DFT results

Task: estimate the strained cells' stresses (r2SCAN) result for orthorhombic Ag₂SnCl₆ [#58] (temperature: 900, bands: hse06, carriers: holes, doping: 19).
Answer: longitudinal modulus CL as entered in AMSET 31 GPa